r²SCAN+rVV10 predicts that 6-layer WS2 in AbA BcB CaC BcB AbA BcB stacking (stacking sequence read from the bottom up, capital letters denote anions) (remark: not checked against measurements) has a mean electrostatic potential at layer 2's atoms minus layer 1's (from the bottom) of -46.4 mV, an electron transfer upward from layer 1 to layer 2 of 1.64 ×10¹² cm⁻², a mean electrostatic potential at layer 3's atoms minus layer 2's (from the bottom) of -54.2 mV, an electron transfer upward from layer 2 to layer 3 of 1.71 ×10¹² cm⁻², a mean electrostatic potential at layer 4's atoms minus layer 3's (from the bottom) of 54.7 mV and an electron transfer upward from layer 3 to layer 4 of -1.71 ×10¹² cm⁻².